Formula, Symmetry, Theory, Result
LaCr4C4, I4/m, DFT-r2SCAN, slope of ln(magnetic moment) vs. ln(volume) 3.04; bulk modulus 172 GPa
La2ScGe2, Immm, DFT-r2SCAN, modulus of elasticity in shear 44.2 GPa; modulus of elasticity 108 GPa; Poisson's ratio ν 0.22; volumetric mass density 5.85 g cm⁻³; bulk modulus 65.0 GPa; universal anisotropy factor AU 0.20
rhombohedral K2Sn2O3, R-3m, r2SCAN shifted to the HSE06 gap, refractive index n (λ → ∞) 2.13; optical permittivity ε_opt 4.52; refractive index at 589 nm 2.36; Δn(λ → ∞) 0.181; birefringence Δn at 589 nm 0.334; direct optical absorption onset E_onset at 1 μm⁻¹ 1.75 eV
C8H10O8, P21/c, r2SCAN+rVV10, heat of formation -0.7 eV atom⁻¹